Calculated properties

AlEt3 adsorbed on bare monoclinic HfO2(001) (coverage 0.95 per nm², intact) was studied in r2SCAN+rVV10 (remark: not checked against measurements; counts from the monomer, though the vapour can be largely dimers; the surface is metastable, as it has a lower form; at best metastable, as a reacted form is lower in r2SCAN+rVV10), where its adsorption energy (negative if bound) equals -2.74 eV. atomic Cl adsorbed on Co/Si-terminated CoSi(100) precovered with 3.2 Me-amd per nm² (1.56 nm² cell, Me-amd: N,N'-dimethylacetamidinate) was studied in optB88-vdW//rev-vdW-DF2 (remark: the same calculation in rev-vdW-DF2 missed its lab check on clean surfaces; the layer rearranges into a lower form than its reference), where its adsorption energy (negative if bound) equals -3.66 eV. Within optB88-vdW//rev-vdW-DF2, (CH3)2NNH2 on acac-precovered Ru(0001) (2.5 acac/nm²) (1.59 nm² cell, acac: acetylacetonate) (remark: the same calculation in rev-vdW-DF2 missed its lab check on clean surfaces) is found to have an adsorption energy (negative if bound) of -1.32 eV. Within rev-vdW-DF2//r2SCAN+rVV10, SiMe3(NMe2) adsorbed on hydroxylated monoclinic ZrO2(-111), with 2.3 terminal OH, 2.3 bridging OH and 2.3 H2O per nm² (coverage 0.75 per nm², intact) (remark: not checked against measurements) is found to have an adsorption energy (negative if bound) of -0.68 eV.